DFT results

HSE06 (partly with r²SCAN force constants) + T-matrix and Boltzmann transport predicts that an In_C center in 4H-SiC (P6₃mc, #186) (4H polytype, hexagonal carbon site, q = +1, 2 unpaired spins, without phonon-carrier scattering, defect density 1e20 cm⁻³, orientation-averaged) (remark: the same calculation in r2SCAN missed its lab check on dopants that give free carriers; the defect's scattering is probably a little low; leaves out scattering by the defect's spin or reorientation; from a small supercell, whose images affect the defect strongly) has a lattice thermal conductivity at room temperature with a boundary scattering length of 20 nm of 22.7 W/m-K, a lattice thermal conductivity at room temperature with a boundary scattering length of 100 nm of 43.8 W/m-K and a lattice thermal conductivity at room temperature with a boundary scattering length of 1000 nm of 66.3 W/m-K.